| crystal | system | theory | remark | N 1s core-level binding energy (CLBE, from the surface's pre-adsorption vacuum level, aligned to one measured peak) [eV] | XPS chemical shift of N 1s from the substrate component [eV] |
|---|---|---|---|---|---|
| bare β-Si3N4(0001) | surface N atom (bonded to 2 Si, and to Si of the adsorbate; 0.2 Å below the adsorbate-free surface's top heavy atom; N-Si 1.73 to 1.74 Å, N-adsorbate Si 1.76 Å) beside reacted Si2H6 (split into SiH2 (on N and Si), H (on Si) and SiH3 (on N and Si)), coverage 0.67 per nm² | PBEsol ΔSCF on r2SCAN+rVV10 geometries | its lab check passed, but had no case like this; the surface is metastable, as it has a lower form; other products may be lower | 403.15 | 0.33 |